First-principles data

r2SCAN predicts that Cd6PtSr (space group P4/mmm) has a density of 8.004 g/cm³, a mean distance to the nearest neighbour of 2.863 Å, a lattice constant a of 4.566 Å, a lattice constant c of 9.527 Å and a mean distance from the Cd site to its first shell of neighbours of 3.010 Å. vdW-DF-cx gives V2Ir3Zn (space group P4/mmm) a density of states within about 0.2 eV of the Fermi level of 0.882 states/eV per atom. r2SCAN+rVV10 gives MoRu4V5 (space group P4/mmm) a volume of 13 Å³ per atom. LDA gives S4Sc3 (space group C2/m) a density of states within about 0.2 eV of the Fermi level of 0.309 states/eV per atom. PBEsol predicts that Cr4Hf2MoTa (space group Pmmm) (remark: without LO-TO splitting) has a top optical phonon of 280 cm⁻¹. PBEsol gives Co11NiRu2Zn2 (space group I4/mmm) (+2% (001) biaxial strain) a lattice constant a of 5.104 Å, a lattice constant c of 13.67 Å, a density of 9.699 g/cm³, a mean distance to the nearest neighbour of 2.477 Å, a shortest distance from Zn to its first shell of neighbours of 2.490 Å and a longest distance from Zn to its first shell of neighbours of 2.552 Å. optB86b-vdW predicts that O4Pb2V (space group I4/mmm) has a density of states within about 0.2 eV of the Fermi level of 0.323 states/eV per atom, a spin polarisation near the Fermi level of 86.57 % and a largest spin moment on one atom of 0.923 μB. r2SCAN gives As3Ga4InP2 (space group Imm2) (-4.5% (001) biaxial strain) a hole mass (harmonic mean over directions) of 0.172 m_e, an energy relative to the unstrained cell of 39.33 meV/atom and a mean in-plane stress, positive in tension of -6.431 GPa. HSE06+D3 predicts that C4H12P10S8 (space group P-1) (under an applied pressure of 2 GPa) has a mean electron mass of 1.29 electron masses. PBEsol+SOC gives UPt4B (space group P6/mmm) a net moment of 0.3 μB per atom. HSE06 gives CsCl-type SSr (under an applied pressure of 3 GPa) a calculated smallest direct gap of 2.842 eV and a hole mass (harmonic mean over directions) of 0.408 m_e. Experimentally, SSr (NaCl type, Fm-3m) at ambient pressure has a smallest direct gap of 4.83 eV (single crystal, 2 K, direct gap at X point). r2SCAN gives BiIn4P2Sb (space group Pmm2) a shear modulus (Hill average) of 24.28 GPa, a Young's modulus (Hill average) of 62.86 GPa, a Poisson's ratio (Hill average) of 0.294, a longitudinal speed of sound in a polycrystal of 3.817 km/s, a transverse speed of sound in a polycrystal of 2.060 km/s and an elastic Debye temperature of 218.2 K.